Calculated properties

Within HSE06@PBE, the trigonal Al2 As1 P1(11-20) surface (P3m1) (7.8-Å-thick slab) is found to have an ionization potential of 6.06 eV.
A 2D slab of rhombohedral Bi1 Sb1 Sn1 Te4 (R3m) (thickness 1 layer) was studied in GGA-PBE (remark: doubtful), where its ionization potential equals 4.95 eV.
Within PBE+D3(BJ), a 2D slab of monoclinic Bi2 In1 Sb1 Se3 Te3 (Cm) (2 monolayers) (remark: doubtful) is found to have an ionization potential of 5.16 eV.
Within r²SCAN+rVV10, a (010)-oriented surface of zuktamrurite (iron diphosphide) (11.3-Å-thick slab) (remark: doubtful) is found to have an ionization potential of 5.50 eV.
Within PW91, the rhombohedral scandium oxide(11-20) surface (R3m) (6.8-Å-thick slab) is found to have an ionization potential of 5.11 eV.
Within WC, the α-tin(110) surface (d_slab = 9.4 Å, hydrogen termination) is found to have an ionization potential of 4.50 eV.
Within r²SCAN+rVV10, a 2D slab of orthorhombic S1 Se1 Sn2 (Amm2) (3 monolayers) (remark: doubtful) is found to have an ionization potential of 4.50 eV.
Within PBE+D3(BJ), the (11-20) surface of CdZnTe2 (R3m) (6.8 Å film) is found to have an ionization potential of 5.12 eV.
Within AM05, the rhombohedral Ag1 Ge2 In1 O6(11-20) surface (R-3) (5.2-Å-thick slab) is found to have an ionization potential of 5.62 eV.
Within HSEsol, the trigonal Ge1 Si2 Sn1(11-20) surface (P3m1) (d_slab = 6.2 Å, hydrogen termination) is found to have an ionization potential of 5.50 eV.
A 2D slab of 2H-tin disulfide (3 monolayers) was studied in PBE+D3(BJ), where its ionization potential equals 6.67 eV. In experiments on SnS2 (P-3m1), the ionisation energy is 6.44 eV (single crystal, 300 K, slight surface contamination, possible band bending, XPS).
The (11-20) surface of Al2NP (P3m1) (3.5 Å film) was studied in DFT-LDA, where its ionization potential equals 5.86 eV.
A 2D slab of orthorhombic Mo1 Te4 W1 (Pmma) (thickness 1 layer) was studied in HSE06@PBE, where its ionization potential equals 4.87 eV.
A 2D slab of Sb3 Sc1 Se2 Te4 was studied in GGA-PBEsol (remark: doubtful), where its ionization potential equals 4.89 eV.
the rhombohedral Mg1 Se2 Zn1(11-20) surface (R3m) (8.2-Å-thick slab) was studied in GGA-PBEsol, where its ionization potential equals 5.98 eV.
Within GGA-PBE, a 2D slab of monoclinic Mo1 O6 W1 (Pm) (thickness 1 layer) (remark: doubtful) is found to have an ionization potential of 8.67 eV.
Within GGA-PBE, the orthorhombic tantalum pentoxide(110) surface (Cmmm) (7.3-Å-thick slab) is found to have an ionization potential of 6.69 eV.
Within PW91, the (001) surface of MgO (Fm-3m) (6.3 Å film) is found to have an ionization potential of 5.28 eV. In experiments on MgO (Fm-3m), the ionisation energy is 6.7 eV (MIES).
the tetragonal Bi1 Ca1 F1 Zn1(100) surface (P4/nmm) (4.2-Å-thick slab) was studied in GGA-PBEsol, where its ionization potential equals 3.06 eV.
A 2D slab of In4 S1 Te3 was studied in GGA-PBE (remark: doubtful), where its ionization potential equals 5.12 eV.
Within GGA-PBE, a sheet of WMoS4 (C2/m) (1 layer) is found to have an ionization potential of 5.90 eV.
Within HSE06@PBE, a (11-20) film of GaAlP2 (about 8 Å thick ({110} on the underlying cubic axes), with Sb for the outermost P) is found to have an ionization potential of 4.50 eV.
Within PBE+D4, a sheet of Cd2In2O5 (P-3m1) (2 layers) is found to have an ionization potential of 7.85 eV.
the cubic magnesium stannide(111) surface (15.7-Å-thick slab) was studied in r²SCAN+rVV10, where its ionization potential equals 3.45 eV.